First-principles data

With optB88-vdW//rev-vdW-DF2, we obtain for the surface step Mo(CH2CHCH2)* + O* → Mo* + CH2CH(CH2)O* on the Mo(110) surface (remark: the same calculation in rev-vdW-DF2 missed its lab check; only an estimate, as no saddle converged) an E_TS − E_IS, with the reactants adsorbed separately as the initial state of 2.01 eV.
With PBEsol ΔSCF on r2SCAN+rVV10 geometries, we obtain for a surface Co atom (bonded to H and 7 Si; 0.6 Å below the adsorbate-free surface's top heavy atom) beside reacted B2H6 (split into B2H5 (on Co and Si) and H (on Co)) on clean CoSi2(111) surface with Si–Co–Si trilayer termination (at a coverage of 0.91/nm²) (remark: its lab check passed, but had no case like this; other products may be lower) a Co 2p3/2 chemical shift referenced to the substrate's own Co 2p3/2 line of -0.05 eV.
With HISS, we obtain for Os on Hf's site in monoclinic HfO2 (P21/c) (net spin 2 μB at charge +2 and 3 μB at charge +1) (remark: a lower electronic state was found; such values missed their lab check) a full width at half maximum of the emission band at 0 K for electron capture at charge +2 of 0.60 eV.
Calculations on one NH3 molecule in sp²-hybridized amorphous BN (TS for passage through one cell's bottleneck, a ring of 8 B and 8 N, centre 1.71 Å from the closest atom of the undisturbed matrix, closest approach of H to B 1.95 Å) with r2SCAN+rVV10 (remark: the glass is a bond-switching model; for the intact gas, which may also react with the glass; a lower path may be missing) yield a 7th highest harmonic frequency of the guest (host atoms fixed) of 650 cm⁻¹, a 8th highest harmonic frequency of the guest (host atoms fixed) of 530 cm⁻¹, a 9th highest harmonic frequency of the guest (host atoms fixed) of 470 cm⁻¹, a 10th highest harmonic frequency of the guest (host atoms fixed) of 400 cm⁻¹ and a 11th highest harmonic frequency of the guest (host atoms fixed) of 300 cm⁻¹.
With r2SCAN+rVV10, we obtain for the previously adsorbate-free (110) face of InP loaded with 6.1 HCl per square nanometer (cell area 1.47 nm²) (remark: a rebuilt layer, which a real surface needn't reach; from a provisional projection) a mean ICOHP of the intact In–P back bonds before modification, for surface In bonded to 1 Cl of the added atoms of -4.67 eV and a post-modification mean ICOHP of surviving back bonds to P at surface In bonded to 1 added Cl of -4.52 eV.
With transition-state theory on r2SCAN+rVV10, we obtain for the reaction [C5H7O2]* + Ru(tmm)(CO)3 → [C5H7O2]Ru(tmm)(CO)2* + CO (Ru(tmm)(CO)3 = tricarbonyl(trimethylenemethane)ruthenium) at a full inhibitor layer of acetylacetone (enol) (bound by Hacac + NH2* → C5H7O2* + NH3; 3.4 per nm²), less one molecule per cell, on amorphous Si3N4 with 4.3 NH2 and 4.3 NH per 100 Å² of surface (10 Pa gas pressure, 1.16 nm² cell) (remark: not checked against measurements; an unconfirmed saddle; its edge-sharing tetrahedra may be unusually reactive; one patch of a glass that a learned potential made; the slab has a lower form; with estimated vibrations) a log10 of the net turnover frequency in s⁻¹ at 150 °C, neglecting competing reactions of -15.1, a log10 of the net turnover frequency in s⁻¹ at 250 °C, neglecting competing reactions of -12.3 and a log10 of the net turnover frequency in s⁻¹ at 350 °C, neglecting competing reactions of -10.3.
Calculations on the reaction O-H* + O-BCl2* → (O)2BCl* + HCl (later ligand exchange; following O-H* + BCl3 → O-BCl2* + HCl; the grafted B is bonded to one O and one OH of the surface) on OH-covered a-SiO2 with 4.1 OH nm⁻² (surface supercell of 1.45 nm²) with transition-state theory on HSE06-D3(BJ)//r2SCAN+rVV10 (remark: r2SCAN+rVV10 missed its lab check on barriers; one patch of a glass that a learned potential made) yield a log10(k/s⁻¹) at 100 °C of 5.4, a log10(k/s⁻¹) at 200 °C of 7.0, a log10(k/s⁻¹) at 300 °C of 8.1 and a log10(k/s⁻¹) at 400 °C of 8.8.
Calculations on Hf substituting for Ge (Hf_Ge) in zinc-blende GeSi (ordered configuration, neutral defect, Hf displaced from the lattice site on relaxation) with PBEsol (partly with r2SCAN force constants) + T-matrix and Boltzmann transport (remark: the same calculation in r2SCAN missed its lab check; rough, as it's largely extrapolated to long waves; from a small supercell, whose images affect the defect strongly; the real, disordered material conducts heat much less well) yield a κ_L at 300 K with 1 × 10²¹ defects/cm³ of 10.3 W/(m K).
With transition-state theory on HSE06-D3(BJ)//r2SCAN+rVV10 with a ωB97M-V cluster correction, we obtain for the reaction AsH3(g) → AsH2* + H* (dissociative adsorption) at two bonded surface atoms (bare Ge and bare Ge) on otherwise hydrogen-terminated Ge(110) surface (surface supercell of 1.36 nm²) (remark: r2SCAN+rVV10 missed its lab check on barriers) a log10 r (r in s⁻¹ per free site), from the gas phase at 1 Torr and 300 °C of 0.1, a log10 r (r in s⁻¹ per free site), from the gas phase at 1 Torr and 400 °C of 0.5, a log10 r (r in s⁻¹ per free site), from the gas phase at 1 Torr and 500 °C of 0.8, a log10 k (s⁻¹) for barrier crossing from the adsorbed state, 300 °C of 4.6, a log10 k (s⁻¹) for barrier crossing from the adsorbed state, 400 °C of 5.8 and a log10 k (s⁻¹) for barrier crossing from the adsorbed state, 500 °C of 6.6.
With LAK on r2SCAN geometries, we obtain for an In atom (neighbours O at 2.12, 2.17, 2.18, 2.22 and 2.58 Å; nearest metal Ga at 3.30 Å; 1.95 Å from the defect) with the most spin in its sphere at an O vacancy (charge +1; the missing O was bonded to 2 In and 1 Ga; nearest metals In at 1.9 Å, In at 2.0 Å, Ga at 2.3 Å, Ga at 3.6 Å and Ga at 3.6 Å) in amorphous indium gallium oxide with an atomic In:Ga ratio of 1:1 (remark: not checked against measurements; a learned potential made the glass; the isotropic part lacks core polarization; this form is never the stable one in HSE06) an isotropic hyperfine constant A_iso of ¹¹⁵In of 3440 MHz, a smallest-magnitude eigenvalue of the In-115 hyperfine matrix of 3368 MHz, a ¹¹⁵In hyperfine coupling tensor principal component (intermediate in magnitude) of 3372 MHz and a ¹¹⁵In hyperfine interaction along the principal axis of strongest coupling of 3581 MHz.
With DFT (LDA), we obtain for vacancy-compensated Al-doped Pca2₁ ZrO2, Al on 6.25% of cation sites and vacancies on 1.56% of O sites (+1% biaxially strained (001) film, disorder represented by a single Zr30Al2O63 SQS, concerted polarization flip, polar and spacer layers exchanging roles) (remark: not checked against measurements) a polarization switching barrier of 21.3 meV per formula unit, an energy difference between the reversed and initial states at fixed dopant positions of 18.8 meV per formula unit and a P_sp (half the switching charge along c) of 40.1 μC/cm2.
With rev-vdW-DF2, we obtain for CH2CCHC(a) → CH2CCC(a) + H(a) on CoSi(100)-Co/Si (remark: not checked against measurements) a reaction energy at infinite separation of the adsorbed species of 0.64 eV.
With DFT-HSE06, we obtain for a Mo interstitial defect (Mo_i) in zinc-blende CdS (remark: a lower state may be missing; a further charge may be stable; this method missed its lab check) a lowest stable charge state q of 0.00 e.
Calculations on the dissociation step *Zn(C2H5)F → *ZnF + *C2H5 on the (111) facet of Rh with r2SCAN+rVV10//rev-vdW-DF2 (remark: this method puts whole depositions too far uphill; the slab's lower magnetic state isn't used) yield a reaction energy at infinite separation of the adsorbed species of -0.51 eV.
Calculations on hexafluoroacetylacetone (enol) adsorbed on Si(111), with one H on each top Si atom (coverage 0.87 per nm², reacted: C5H3O2F6 (with H from the surface, on Si)) with HSE06-D3//r2SCAN+rVV10 (remark: not checked against measurements; other products may be lower) yield an adsorption energy with surface reaction, referenced to the gas-phase molecule (exothermic negative) of -1.69 eV.
Calculations on the gas-phase oxidative addition RhCl(CO) + H2 → RhH2Cl(CO) with ωB97X-D3(BJ) yield a H–H distance of the broken bond in the product of 1.98 Å, a Mayer bond order between the formerly bonded H atoms in the product of 0.02, a r(Rh–H) for the bond formed in the product of 1.50 Å, a Rh-H Mayer BO (bond formed, product) of 0.96 and a Hirshfeld partial charge on Rh in the reaction product of 0.33 e.
Calculations on the WCl5* + Si* → WCl4* + SiCl* step on the (110) surface of W with r2SCAN+rVV10//rev-vdW-DF2 (remark: the same calculation in rev-vdW-DF2 missed its lab check; a lower minimum lies just before the saddle; only an estimate, as no saddle converged) yield an E_TS − E_IS, with the reactants adsorbed separately as the initial state of 0.89 eV.
With DFT-r2SCAN, we obtain for O-vacancy defect near the interface of an amorphous HfO2 film on amorphous Al2O3 (0.9 Å into the amorphous HfO2 from interface 1, total charge +2, reaction: H in the O vacancy + H on a nearby anion → the vacancy + H2) (remark: one path at one site in one model; may include a change elsewhere in the stack; not checked against measurements) an activation energy of the forward reaction of 1.10 eV.
Calculations on the H-elimination step cyclo[C(CH2CH3)CH2CH2CH2CH]* → cyclo[C(CH2CH3)CH2CH2CHCH]* + H* on an Ir(111) slab with rev-vdW-DF2 (remark: not checked against measurements) yield a reaction energy at infinite separation of the adsorbed species of -0.33 eV.
Calculations on a Ga atom (neighbours O at 1.81, 1.84, 1.85 and 1.94 Å; nearest metal Zn at 2.93 Å) in low-density amorphous InGaZnO4 (5.24 g/cm³) (pristine structure from quench run 7) with DFT-r2SCAN (remark: not checked against measurements; a learned potential made the glass) yield an initial-state Ga 1s binding energy relative to the average for gallium in the defect-free film of 0.07 eV.
With DFT-r2SCAN, we obtain for a single H trapped at an O vacancy in amorphous In–Zn–O with an In:Zn cation ratio of 5:1 (-1 charge state, H–In bond lengths 1.82 Å and 1.97 Å, shortest H···O distance 2.50 Å) (remark: a learned potential made the glass; this method's wavenumbers just missed their lab check) an ω_max of H (harmonic) of 1573 cm⁻¹ and a Bader charge of H of -0.47 e.
Calculations on the O atom (of those within 4 Å) whose 1s level changes most at an O vacancy (charge 0) in a-InGaZnO (In:Ga:Zn = 2:1:1) with DFT-r2SCAN (remark: such values missed their lab check; a learned potential made the glass; some sites may ionize in a larger cell; some sites include a lasting rearrangement of the glass) yield an average magnitude of C_Q = e²qQ/h for ¹⁷O over the 4 sites with a bonding environment of 2 In and 1 Zn of 4.48 MHz.
With ωB97M(2)//PBE0-D3(BJ), we obtain for the gas-phase reaction TeMeCl → TeMe + Cl (remark: spin-orbit coupling is treated only roughly) a bond-breaking enthalpy at 298 K of 257.3 kJ mol⁻¹.
With DFT-r2SCAN, we obtain for an ordered alloy with Si on 1 of 8 Al sites in AlN (P63mc) (wurtzite structure, neutral Al7SiN8 cell of symmetry P3m1, in tension along [0001], other stresses relaxed) (remark: not checked against measurements; run without spin, though a magnetic state lies lower at the highest stress; earlier instabilities weren't tested) a tensile σ_ideal (first true-stress peak) of 31.8 GPa, a critical engineering strain ε_c at peak tensile stress of 12.5 % and a solute-induced relative change in the host's ideal strength in tension of -25.5 %.
Calculations on Zr substituting for S in free-standing monolayer 1T-ZrS2 with r2SCAN+rVV10 (remark: a carrier spreads over the cell; the same atoms are lower as another defect; such values missed their lab check) yield an E(0/+1) - E_VBM of 1.28 eV, an E_CBM - E(0/+1) of 0.25 eV, a defect level ε(+1/0) with respect to the vacuum level of -5.52 eV, an E(−1/0) - E_VBM of 1.69 eV, an E_CBM - E(−1/0) of -0.16 eV and a defect level ε(0/-1) with respect to the vacuum level of -5.11 eV.
With HSE06 on r2SCAN geometries, we obtain for P63mc GaN containing 1.2×10²¹ cm⁻³ of Si_N substitutional defects (2.78% of N sites) (periodic neutral impurities, r2SCAN lattice of the undoped host, spin-orbit coupling neglected) (remark: not checked against measurements) a supercell magnetic moment per dopant atom of 1 μB, a spin magnetic moment at the Si site of 0.20 μB and a magnetic moment on the neighbours of Si of 0.17 μB.
With r2SCAN+rVV10, we obtain for layered hexagonal (held flat) AlN with Mg on 8.33% of the cation sites and Ti on 8.33% of the cation sites (stress-free, one quasi-random Al40Mg4Ti4N48 cell) an average Bader charge of Al of 2.52 e, an average Bader charge of Mg of 1.71 e, an average Bader charge of Ti of 2.07 e and an average Bader charge of N of -2.42 e.
Calculations on I in place of one N atom in the top plane of the TiN(100) surface (optimized geometry has I off its nominal site) with r2SCAN+rVV10 on rescaled rev-vdW-DF2 geometries (remark: the same calculation in rev-vdW-DF2 missed its lab check on pure metals; run without spin, though it may be magnetic) yield a substitution energy (I taken from gaseous HI minus ½ H2, N returned to gaseous NH3 minus 3/2 H2) of -0.58 eV.
With LAK on r2SCAN geometries, we obtain for an O atom (bonded to 2 Ga and 1 Zn; 2.58 Å from the defect) at interstitial H (charge +1; as a hydroxyl; nearest metals Zn at 2.5 Å, Zn at 2.5 Å, Zn at 2.5 Å, Ga at 3.2 Å and Ga at 3.2 Å) in a-InGaZnO (In:Ga:Zn = 1:2:1) (remark: such values missed their lab check; a learned potential made the glass) a ¹⁷O quadrupole coupling constant (C_Q) of 4.58 MHz.
With r2SCAN+rVV10//rev-vdW-DF2, we obtain for the reaction Ru(CH2CHCHCH2)(PhEt)* → Ru(CH2CHCCH2)(PhEt)* + H* on Ru(10-15) (PhEt: ethylbenzene) (remark: this method puts whole depositions too far uphill) a reaction energy at infinite separation of the adsorbed species of -1.62 eV.
With DFT-HSE06, we obtain for Cu on Zn's site in zinc-blende ZnSe (F-43m) (remark: a further charge may be stable; this method missed its lab check) a highest stable charge state of 0.00 e and a lowest stable charge state q of -1 e.
With TASK, we obtain for O vacancy decorated with 2 H atoms near the amorphous SiO2/amorphous InGaZnO4 interface (0.3 Å from interface 1 on the amorphous SiO2 side) (remark: one site in one model; shallow levels aren't counted; the passivant doesn't stay bonded at the defect; its depth differs with its charge) a stable charge state at the a-InGaZnO4 VBM of 4 e and a stable charge state with the Fermi level at the conduction band minimum of a-InGaZnO4 of 2 e.